C₁₁H₁₃BrN₂O₂ [P2₁] by r2SCAN+rVV10 shifted to the HSE06 gap -> onset of direct absorption at 1 per μm 4.18 eV, computed onset above band gap 0.00 eV, onset of direct absorption at 10 per μm 4.22 eV, direct absorption at 589 nm 0.00 per μm, efficiency of an ideal solar cell 0.5 μm thick by direct absorption 0.0 %
KSn2VCl8 [P-1] by r2SCAN+U+rVV10 -> mean Bader basin volume (K) 22.2 Å³, mean Bader basin volume (Sn) 24.1 Å³, mean Bader basin volume (V) 9.4 Å³, mean Bader basin volume (Cl) 29.9 Å³
huntite-type YFe₃(BO₃)₄ [R32] by r2SCAN+U -> formation energy -2.50 eV per atom
SrLa₄Au₅ [P4/mmm] by DFT (r2SCAN) -> elastic constant (C11) 92.7 GPa, elastic constant (C12) 47.5 GPa, elastic constant (C13) 48.3 GPa, elastic constant (C33) 97.9 GPa, elastic constant (C44) 19.0 GPa, elastic constant (C66) 22.4 GPa
Ag₂Mn₂Fe(PO₄)₃ [C2] by r2SCAN+U -> elastic constant (C11) 188 GPa, elastic constant (C12) 81.1 GPa, elastic constant (C13) 103 GPa, elastic constant (C22) 174 GPa, elastic constant (C23) 90.5 GPa, elastic constant (C33) 211 GPa
Zr2Pd2InSb [I-42d] by hybrid DFT (HSE06) -> computed band gap 0.65 eV
Ta₁₂Sn₃As [Pmmm] by DFT (r2SCAN) -> reflectance (450 nm) 53 %, reflectance (550 nm) 55 %, reflectance (633 nm) 57 %, reflectance (650 nm) 57 %
Na₁₆Ba₆N [Im3̄m] by DFT (r2SCAN) -> volume 41.9 Å³ per atom
CsThReN₄ [P2₁/m] by r2SCAN shifted to the HSE06 gap -> onset of direct absorption at 1 per μm 3.57 eV, computed onset above band gap 0.20 eV, onset of direct absorption at 10 per μm 3.74 eV, direct absorption at 589 nm 0.00 per μm, efficiency of an ideal solar cell 0.5 μm thick by direct absorption 1.0 %
Y₈Sn₃AsTe₄ [R3̄m] by r2SCAN+rVV10 -> bulk modulus 62 GPa
MgPd₇Te₂ [I4/mmm] by DFT (r2SCAN) -> interband ε2 (0.5 eV) 38, interband ε2 (0.75 eV) 37, interband ε2 (1 eV) 49, interband ε2 (1.25 eV) 44, interband ε2 (1.5 eV) 34, interband ε2 (2 eV) 23
MgMnO₃ [Pnma] by r2SCAN+U -> nearest neighbours (Mn–O) 1.88 Å, nearest neighbours (Mg–O) 2.03 Å